r2SCAN+rVV10 gives the etch step *Y + *OH + HBr(g) → *Y-Br + H2O(g) (HBr turning OH into H2O; once the site has reacted with 1 HBr) on bare bixbyite Y2O3(111) (1.94 nm² cell) (remark: so low a frequency is only rough) a lower bound on the wavenumber of the unstable (imaginary) mode at the TS of 146 cm⁻¹. RPBE on r2SCAN geometries gives one impact of a neutral 25 eV Ar atom on α-cristobalite SiO2(101) at a coverage of 4.9 Cl/nm² (polar angle 0°, aim 0.1 Å from highest Si, trajectory clearing Cl at 1.9 Å above the top by 0.79 Å and Si at the top by 0.10 Å, T_slab = 0 K, at F_max on the projectile) (remark: not checked against measurements; one trajectory, not a mean) an E_pot − E_pot(slab at rest, projectile at ∞) of 10.78 eV. BEEF-vdW on rescaled rev-vdW-DF2 geometries predicts that Zr substituting for one Si atom at a depth of 2.1 Å in Sc-terminated ScSi(010) (axes labelled so that c < a < b, relaxed Zr sits off its lattice site) (remark: the same calculation in rev-vdW-DF2 missed its lab check on pure metals; a host atom moved far off its site; reference state: run without spin, though it may be magnetic) has an impurity segregation energy, E(this site) − E(same site type 5.4 Å deep) of -0.69 eV. rev-vdW-DF2 predicts that the elementary step Si3H8* → SiH3SiH2SiH2* + H* on the Si termination of tetragonal WSi2(112) at 12.9 nm⁻² O precoverage (surface cell area 1.24 nm²) (remark: this method missed its lab check on clean surfaces' barriers; the surface itself rearranges; may include a further rebuilding of the surface; it binds differently on the clean surface) has a transition-state energy relative to that on the clean surface, both referenced to the gas phase of 0.74 eV. harmonic transition-state theory on optB88-vdW//rev-vdW-DF2 gives CH3CCHCCH* → CH2CCHCCH* + H* on the Al-terminated NiAl(100) surface (remark: the same calculation in rev-vdW-DF2 missed its lab check on barriers) a log10 of the forward rate constant in s⁻¹ at 200 °C of 4.7, a log10 of the forward rate constant in s⁻¹ at 300 °C of 6.1, a log10 of the forward rate constant in s⁻¹ at 400 °C of 7.1 and a log₁₀(k_−1/s⁻¹), reverse step, per site with θ = 1 for each reacting adsorbate, T = 300 °C of 4.9. binary-encounter-Bethe (BEB) theory on G0W0 levels//ωB97X-D3(BJ) gives gaseous WO(NH2)2 (name: diamidooxotungsten) (remark: not checked against measurements) an electron-impact total ionization cross section (TICS) at 8 eV of 0.362 Å², an electron-impact total ionization cross section (TICS) at 10 eV of 0.996 Å², an electron-impact total ionization cross section (TICS) at 12 eV of 1.74 Å², an electron-impact total ionization cross section (TICS) at 15 eV of 3.37 Å², an electron-impact total ionization cross section (TICS) at 20 eV of 6.09 Å² and an electron-impact total ionization cross section (TICS) at 30 eV of 9.70 Å². r2SCAN on r2SCAN+rVV10 geometries gives a surface O atom (bonded to H and 2 Hf; 0.1 Å above the adsorbate-free surface's top heavy atom) beside reacted H2Se (split into HSe (on Hf) and H (on O)) on bare monoclinic HfO2(-111) (coverage 0.76 per nm²) (remark: other products may be lower) a Bader charge on O in the ground state of -1.31 e and a Q_Bader of O (final state, incl. core-hole charge) of -0.81 e. HISS gives a Mn-for-Zr substitution in monoclinic zirconium(IV) oxide (N↑ − N↓ equivalent to 1 μB at q = +2 and 2 μB at q = +1) (remark: the spin is unsure; may be a broken-symmetry spin state; the host itself traps this carrier about as well; this method missed its lab check) a transition level ε(+2/+1) measured from the VBM of 0.88 eV and a transition level ε(+2/+1) measured down from the CBM of 5.26 eV. TASK on r2SCAN+rVV10 geometries predicts that WSe2 (2H polytype, P63/mmc) containing 6.7×10²⁰ Hf atoms per cm³ on 4.17% of its W lattice sites (bulk layered material, ordered neutral dopants, lattice constants fixed at pristine r2SCAN+rVV10 values, SOC neglected) (remark: not checked against measurements; its carriers are neither clearly free nor bound) has a ΔE of the lowest split CBM level (doped minus undoped) of -0.021 eV, a Bloch spectral weight of the lowest-lying level of the split CB edge of 33 %, an E(2nd-lowest split CBM level, doped) − E_CBM(undoped) of 0.076 eV and a spectral weight (split conduction band edge, 2nd-lowest level) of 61 %. r²SCAN gives an In atom (bonded to 6 O; 3.62 Å from the defect) at interstitial H (charge -1; as a hydroxyl; nearest metals Zn at 2.4 Å, In at 2.5 Å, In at 2.5 Å, Ga at 2.7 Å and Ga at 2.7 Å) in amorphous oxide with a metal composition of In:Ga:Zn = 2:3:1 (remark: not checked against measurements; a learned potential made the glass; metals trap two of the electrons, and in HSE06 such forms are almost never as stable as charge +1; without the cell's charged background, about 0.2 eV higher per unit of positive charge; with the core hole its sign may differ) an initial-state In 1s core-level shift (CLS) from the mean In binding energy in the defect-free film of -0.88 eV and an initial-state indium 1s core-electron binding energy minus that of the same atom without the defect of -0.02 eV. HSE06-D3(BJ)//r2SCAN+rVV10 gives the reaction AsH2C(CH3)3(g) → AsHC(CH3)3* + H* (dissociative adsorption; AsHC(CH3)3 goes to the In atom and H to the P atom) at two top atoms that face each other across a trough (bare In and bare P) on bare InP (110) surface (1.47 nm² supercell) (remark: r2SCAN+rVV10 missed its lab check on barriers) a transition-state energy above the adsorbed reactants of 0.45 eV, a barrier height measured from the separated reactants of -0.77 eV and a reverse barrier of 0.25 eV. transition-state theory with Eckart tunneling on ωB97M-V//ωB97X-D3(BJ) gives the gas-phase ligand-exchange reaction MoBr4 + SiH2I2 → MoBr3I + SiH2BrI (remark: not checked against measurements) a common logarithm of the high-pressure limiting rate coefficient in cm³ molecule⁻¹ s⁻¹ at 100 °C of -25.3, a common logarithm of the high-pressure limiting rate coefficient in cm³ molecule⁻¹ s⁻¹ at 200 °C of -23.2, a common logarithm of the high-pressure limiting rate coefficient in cm³ molecule⁻¹ s⁻¹ at 300 °C of -21.7 and a common logarithm of the high-pressure limiting rate coefficient in cm³ molecule⁻¹ s⁻¹ at 400 °C of -20.7.